formula	symmetry	functional	modulus of elasticity in shear [GPa]	E-modulus [GPa]
Al1 C4 Ti6	Cmcm	DFT-r2SCAN	137	332
ordered Mg$_{0.2}$Cd$_{0.8}$Te	I$\bar{4}$m2	r2SCAN+rVV10	13	36
ordered NiGe$_{0.125}$Si$_{0.875}$	P$\bar{1}$	DFT-r2SCAN	87	224
Mn1 Ni7 O48 Ta16	C2/m	r2SCAN+U	94	245
As1 Te2 Y3	I4/mmm	DFT-r2SCAN	38	96
Ag1 Al1 Se4 Zn2	I$\bar{4}$2m	r2SCAN+rVV10	23	63
Ge2 Mn1 Ni3	P6$_{3}$/mmc	DFT-r2SCAN	57	151
Hf1 Sc1	Pmma	DFT-r2SCAN	48	120
Se1 Sn3 Zr5	P6$_{3}$/mcm	DFT-r2SCAN	73	181
Fe1 Pd15 Se32	P$\bar{1}$	DFT-r2SCAN	31	78
ordered HgSe$_{0.2}$S$_{0.8}$	R3m	r2SCAN+rVV10	13	36
Nb1 Pd1 Ti2	P4/mmm	DFT-r2SCAN	53	143